DFT results

r²SCAN predicts that HfFe4B2 (P42/mnm) has a site moments (Hf) of -0.18 μB, a site moments (Fe) of 2.27 μB and a site moments (B) of -0.13 μB.
r²SCAN gives La3AgIn2 (P-3m1) a site moments (Ag) of 0.03 μB.
r²SCAN gives CaYRu4 (F-43m) a site moments (Ca) of -0.08 μB, a site moments (Y) of -0.16 μB and a site moments (Ru) of 0.93 μB.
r²SCAN+U predicts that RaWF6 (C2/m) has a site moments (W) of 0.93 μB.
r²SCAN predicts that V2CrCo3Ga2 (Pn-3m) has a site moments (V) of 0.41 μB, a site moments (Cr) of -2.06 μB and a site moments (Co) of 0.90 μB.
r²SCAN gives ordered Cu2Br0.5Cl2.5 (Pmmn) a site moments (Br) of 0.08 μB.
r²SCAN gives Ca3Al (Cmcm) a site moments (Al) of 0.09 μB.
r²SCAN gives Li4AlTcO6 (C2) a site moments (Tc) of 1.09 μB.
r²SCAN+U predicts that CsInNpBr6 (P312) has a site moments (Np) of 3.02 μB and a site moments (Br) of -0.03 μB.
r²SCAN+U predicts that Ce3NpO8 (R-3m) has a site moments (Np) of 2.65 μB.
r²SCAN+rVV10 predicts that KMgCrTe3 (P21/m) has a site moments (Cr) of 3.26 μB.
r²SCAN gives EuMg3SiN4 (I41/a) a site moments (Eu) of 6.77 μB.
r²SCAN predicts that HfVMn2 (Fm-3m) has a site moments (Hf) of -0.31 μB, a site moments (V) of -2.28 μB and a site moments (Mn) of 3.07 μB.
r²SCAN predicts that SrNi4In (F-43m) has a site moments (Sr) of -0.03 μB and a site moments (Ni) of 0.26 μB.
r²SCAN+rVV10 predicts that Gd5CoSb2 (Pnma) has a site moments (Co) of -1.31 μB and a site moments (Sb) of -0.09 μB.
r²SCAN predicts that Fe2Pu3N6 (I4/mmm) has a site moments (Fe) of -1.71 μB.
r²SCAN predicts that Ta6CrAl (Pm-3) has a site moments (Ta) of -0.11 μB and a site moments (Cr) of 2.46 μB.
r²SCAN predicts that MnRh3H4 (Pm-3m) has a site moments (Mn) of 3.56 μB and a site moments (Rh) of 0.53 μB.
r²SCAN predicts that Eu3Zn2Sb3O14 (R-3m) has a site moments (Eu) of 6.00 μB.
r²SCAN gives Rb2Ni2NpS4 (C2/m) a site moments (Ni) of -1.04 μB and a site moments (Np) of 3.30 μB.